Computed values

r²SCAN run on Lu6SeS4 (space group C2/m, No. 12) finished: magnetic moment = 0.00 μB per atom
r²SCAN+rVV10 run on Be2ClF7 (space group Ama2, No. 40) finished: magnetic moment = 0.00 μB per atom
r²SCAN run on W2CuAl4Si (space group Pmm2) finished: magnetic moment = 0.00 μB per atom
r²SCAN run on ScSi2 (space group Cmcm) finished: magnetic moment = 0.00 μB per atom
r²SCAN run on Cu4Ge3O8 (space group R-3m, No. 166) finished: magnetic moment = 0.00 μB per atom
r²SCANh run on BeZnP4 (space group P41) finished: magnetic moment = 0.00 μB per atom
HSE run on Al4Rh2O9 (space group C2/m, No. 12) finished: magnetic moment = 0.00 μB per atom
vdW-DF-cx run on TaOBr2 (space group C2/m) finished: magnetic moment = 0.00 μB per atom